formula & space group & case & method & remark & result & experiment \\
\hline
Ni1 V2 & Fm$\bar{3}$m & - & PET-OMat-S (machine-learned potential) & - & elastic modulus C$_{11}$ 150.3 GPa; elastic modulus C$_{12}$ 135.6 GPa; elastic modulus C$_{44}$ -5.30 GPa & - \\
O6 Sn1 Sr1 Zr2 & Pmm2 & - & DFT-LDA & doubtful: it includes the strain energy of another functional's geometry & formation enthalpy -3.22 eV per atom & - \\
wurtzite gallium mononitride & - & - & GGA-PBE & - & density 5.909 g cm⁻³; nearest-neighbor distance averaged over all atoms 1.968 Å; unit cell dimension a 3.219 Å; cell length c 5.244 Å; shortest Ga–X distance (X any atom) 1.968 Å & density 6.15 g/cm³ (wurtzite), a = 3.189, c = 5.186 Å (300 K) \\
Ba2 Hf1 O6 Pb1 & I4/m & - & GGA-PBEsol & - & isotropic shear modulus μ (Hill approximation) 46.87 GPa; Hill-averaged Young's modulus 126.8 GPa; elastic modulus C$_{11}$ 236.5 GPa; elastic modulus C$_{12}$ 87.79 GPa; elastic modulus C$_{13}$ 94.01 GPa & - \\
O8 Si1 Sn3 & R$\bar{3}$ & - & rigid-ion Morse (force field) & - & elastic modulus C$_{44}$ 100.6 GPa; Poisson's ratio (Voigt–Reuss–Hill average) 0.304; speed of sound (longitudinal, polycrystalline) 7.593 km/s; S-wave velocity of the polycrystalline material 4.027 km/s; elastic Debye temperature θ$_D$ 616.2 K & - \\
Cr1 Mg2 O6 P1 & Cmcm & - & PBE+U & - & calculated gap between occupied and unoccupied bands at the sampled k-points (may overestimate the band gap, reported as 0 below 0.1 eV) 1.18 eV & - \\
C3 Nb2 Ta1 & Immm & - & PW91 & - & electronic density of states near the Fermi level (within about 0.2 eV) 0.338 states/eV per atom & - \\
Sn2SSe & Pmn21 & +1% uniaxial strain along [001], other dimensions held & rev-vdW-DF2 & - & m$_e$* 0.18 m_0 & - \\
S1 Se1 Zn2 & P$\bar{4}$m2 & - & GGA-PBEsol & - & atomic volume 20.8 Å3/atom & - \\
Ga2 O5 Zn2 & P6$_3$/mmc & - & SevenNet-0 (machine-learned potential) & - & isotropic shear modulus μ (Hill approximation) 45.35 GPa; Hill-averaged Young's modulus 124.0 GPa; elastic modulus C$_{11}$ 215.8 GPa; elastic modulus C$_{12}$ 150.4 GPa; elastic modulus C$_{13}$ 100.9 GPa; elastic modulus C$_{33}$ 266.8 GPa & - \\
carborundum (SiC) & Pmma & - & GFN1-xTB (tight binding) & - & electronic density of states near the Fermi level (within about 0.2 eV) 0.201 states/eV per atom & - \\
Nb3 Sn2 Ta3 & Pmm2 & uniaxial [100] strain of +2% & PET-OMat-S (machine-learned potential) & - & E$_{strained}$ − E$_{unstrained}$ 3.527 meV/atom; longitudinal stress in uniaxial tension (+) or compression (−) 2.827 GPa & - \\